| compound | space group | theory | lowest optical phonon at the zone centre (negative if imaginary) [cm⁻¹] |
|---|---|---|---|
| orthorhombic IrCo5Al6 | Cmmm | DFT-PBEsol | 135.0 |
| orthorhombic Fe7Ni | Pmmm | MACE-MPA-0 (machine-learned potential) | 98.49 |
| monoclinic CsBe4As2P | C2/m | SevenNet-0 (machine-learned potential) | 48.66 |
| CsSrP | P4/nmm | MACE-MPA-0 (machine-learned potential) | 49.39 |